1. TaRe3 in Pm-3n: DFT (PBE) net magnetization 0.0 μB/atom
2. La4NiMn3O12 in P-1, no. 2: r2SCAN+rVV10 net magnetization 0.7 μB/atom
3. SbSO2F5 in Cc: r2SCAN+D4 net magnetization 0.0 μB/atom
4. Cs4PtSn4 in P42/n, no. 86: r2SCAN+rVV10 net magnetization 0.0 μB/atom
5. C4N4S4 in P-1, no. 2: r2SCAN+D4 net magnetization 0.0 μB/atom
6. NaBiSeS in Cc, no. 9: HSE06+D3 net magnetization 0.0 μB/atom
7. Li2HfF6 (lithium hexafluorohafnate) in P-31m, no. 162: HSE06 hybrid DFT net magnetization 0.0 μB/atom
8. Ca2CuZn2P3 in P3m1, no. 156: r2SCAN+rVV10 net magnetization 0.0 μB/atom
9. BaAlH2 in R-3m: r2SCAN meta-GGA net magnetization 0.0 μB/atom
10. KYS2 in R-3m, no. 166: DFT (PBE) net magnetization 0.0 μB/atom
11. BiCoTe in P213, no. 198: r2SCAN meta-GGA net magnetization 0.0 μB/atom
12. CdCr2Te4 in Fd-3m, no. 227: DFT (PBE) net magnetization 0.9 μB/atom
13. TiOBr in Pmmn: r2SCAN meta-GGA net magnetization 0.0 μB/atom
14. (C3H6O)(Br2) in C2/c, no. 15: r2SCAN+D4 net magnetization 0.0 μB/atom
15. MgZn2P2 in P-3m1, no. 164: LAK net magnetization 0.0 μB/atom
16. SrY2BeO5 in Ima2: r2SCAN meta-GGA net magnetization 0.0 μB/atom
17. B4SeS3 in P-3m1, no. 164: r2SCAN meta-GGA net magnetization 0.0 μB/atom
18. Ca2PrPbN in P4/mmm: DFT (PBE) (remark: 4f moments left out) net magnetization 0.0 μB/atom
19. ceria (CeO2): DFT (PBE) net magnetization 0.0 μB/atom
20. BiFeSiO5 in C2/c, no. 15: r2SCAN meta-GGA net magnetization 0.0 μB/atom
21. Rb2MnBr6 in Fm-3m, no. 225: r2SCAN+rVV10 net magnetization 0.0 μB/atom
22. Hf4Al3 in P6/mmm, no. 191: r2SCAN meta-GGA net magnetization 0.0 μB/atom
23. Cs2TiF6 (cesium hexafluorotitanate) in P-3m1, no. 164: HSEsol net magnetization 0.0 μB/atom
24. (SOCl2)2(Cl2) in P-1, no. 2: r2SCAN+D4 net magnetization 0.0 μB/atom
25. MoO3 (molybdenum trioxide) in P63/m, no. 176: r2SCAN+rVV10 net magnetization 0.0 μB/atom
26. RbFeZnAs2 in I-4m2, no. 119: r2SCAN+rVV10 net magnetization 0.0 μB/atom
27. KSbSe2 in Pm, no. 6: r2SCAN+rVV10 net magnetization 0.0 μB/atom
28. PdSeS in P21/c, no. 14: r2SCAN meta-GGA net magnetization 0.0 μB/atom
29. Rb2CaFeF6 in Immm, no. 71: r2SCAN+U (remark: the magnetic order is undecided) net magnetization 0.4 μB/atom
30. RbBeB3O6 in P-6, no. 174: r2SCAN+rVV10 net magnetization 0.0 μB/atom
31. LuHO (lutetium oxyhydride) in P4/nmm, no. 129: r2SCAN+rVV10 net magnetization 0.0 μB/atom
32. Ba2CdAs2 in Cmc21, no. 36: r2SCAN+rVV10 net magnetization 0.0 μB/atom